| Formula | Symmetry | Case | Functional | DOS near EF (about ±0.2 eV) [states/eV per atom] |
|---|---|---|---|---|
| PtAg2 | P-3m1, trigonal | (10-11) face, 6.9 Å film | r2SCAN+SOC | 0.454 |
| Sc3PdGa2 | P4/mmm, tetragonal | (101) face, 12.6 Å film | r2SCAN+SOC | 0.616 |